Computed values

hydroxylated α-cristobalite SiO2(101) (single silanols, 4.9 OH/nm²), band of the O-H stretch of weakly hydrogen-bonded OH bonded to Ru and Si (one mode per cell) at the reacting site after the step O-Ru(EtCp)* + N2H4 → O-Ru(NHNH2)* + EtCpH (earlier: Ru(EtCp)(dmpd) binds at O-H and loses dmpd as Hdmpd; dmpd = 2,4-dimethylpentadienyl), supercell cross-section 1.6 nm²; rev-vdW-DF2 (remark: the product may have lower forms); mean length of the stretching bonds 0.987 Å